Simulation summary

At the r²SCAN level, TaTc (#221) shows a shear elastic modulus of 142 GPa and a Young's modulus of elasticity of 364 GPa.
According to r2SCAN+rVV10, Li2TiAs2 (#164) has a shear elastic modulus of 42 GPa and a Young's modulus of elasticity of 103 GPa.
According to r²SCAN, SrAgAs (P63/mmc) has a shear elastic modulus of 35 GPa and a Young's modulus of elasticity of 87 GPa.
According to r²SCAN, MnNiSi2 (P21/m) has a shear elastic modulus of 83 GPa and a Young's modulus of elasticity of 209 GPa.